First-principles data

When P solute at the (11-22)[1-100] symmetrical tilt grain boundary in hcp Ru (Γ = 1/0.95 atoms/nm²) is calculated with RPBE (remark: the same calculation in r2SCAN missed its lab check), the E_seg,min (from a bulk Ru substitutional site, negative if bound) is -0.61 eV.